Simulation summary

r²SCAN run on ordered Mg0.125Zn0.875Se [F-43m, no. 216], ruthenium atom occupying a zinc lattice site (Ru_Zn), ordered compound, not a random alloy, Wyckoff site 4b, 4 × Se at d_avg = 2.47 Å (remark: the spin is unsure) finished: number of unpaired electrons (q = +2) = 0.0, number of unpaired electrons (q = +1) = 1, number of unpaired electrons (q = -1) = 3, μ_Ru in the PAW sphere at defect charge state q = +1 = 0.72 Bohr magnetons, μ_Ru in the PAW sphere at defect charge state q = -1 = 2.28 Bohr magnetons
r²SCAN+rVV10 run on rhombohedral bismuth triselenide, iron atom occupying a bismuth lattice site (Fe_Bi) finished: number of unpaired electrons (q = 0) = 5, number of unpaired electrons (q = -1) = 4, μ_Fe in the PAW sphere at defect charge state q = 0 = 3.73 Bohr magnetons, μ_Fe in the PAW sphere at defect charge state q = -1 = 3.46 Bohr magnetons
r²SCAN run on sphalerite (zinc(II) sulfide), interstitial chromium atom (Cr_i) (remark: a lower state may be missing) finished: number of unpaired electrons (q = +3) = 3, number of unpaired electrons (q = +2) = 4, number of unpaired electrons (q = +1) = 5, number of unpaired electrons (q = 0) = 4, μ_Cr in the PAW sphere at defect charge state q = +3 = 2.82 Bohr magnetons, μ_Cr in the PAW sphere at defect charge state q = +2 = 3.33 Bohr magnetons
r²SCAN run on trigonal LN, iron atom occupying a lithium lattice site (Fe_Li) finished: number of unpaired electrons (q = +7) = 4, number of unpaired electrons (q = +4) = 3, number of unpaired electrons (q = +2) = 5, number of unpaired electrons (q = +1) = 4, number of unpaired electrons (q = 0) = 3, number of unpaired electrons (q = -1) = 2
r²SCAN run on luzonite-type Ga0.75Al0.25As, sodium atom occupying a gallium lattice site (Na_Ga), chemically ordered alloy (remark: the spin is unsure) finished: number of unpaired electrons (q = 0) = 2, number of unpaired electrons (q = -1) = 1, number of unpaired electrons (q = -2) = 0.0, μ_Na in the PAW sphere at defect charge state q = 0 = 0.02 Bohr magnetons, μ_Na in the PAW sphere at defect charge state q = -1 = 0.01 Bohr magnetons
r²SCAN+rVV10 run on GaAlSb2 [P-4m2], Ag on Ga's site, an ordered alloy (remark: the spin is unsure) finished: number of unpaired electrons (q = 0) = 0.0, number of unpaired electrons (q = -1) = 1, number of unpaired electrons (q = -2) = 0.0, μ_Ag in the PAW sphere at defect charge state q = -1 = 0.07 Bohr magnetons
r²SCAN run on zinc-blende gallium(III) phosphide, iodine atom occupying a phosphorus lattice site (I_P) finished: number of unpaired electrons (q = +2) = 0.0, number of unpaired electrons (q = +1) = 1, number of unpaired electrons (q = 0) = 0.0, μ_I in the PAW sphere at defect charge state q = +1 = 0.01 Bohr magnetons
r²SCAN run on ferroelectric lithium metatantalate, manganese atom occupying a tantalum lattice site (Mn_Ta) finished: number of unpaired electrons (q = +2) = 0.0, number of unpaired electrons (q = -1) = 3, number of unpaired electrons (q = -2) = 4, number of unpaired electrons (q = -3) = 5, μ_Mn in the PAW sphere at defect charge state q = -1 = 2.79 Bohr magnetons, μ_Mn in the PAW sphere at defect charge state q = -2 = 3.67 Bohr magnetons